Calculated properties

ZnCr₂F₁₂ (space group No. 148) / r2SCAN+U / computed Eg: 0.8 eV
NaLi3F4 (space group R-3m) / DFT-r2SCAN / computed Eg: 8.7 eV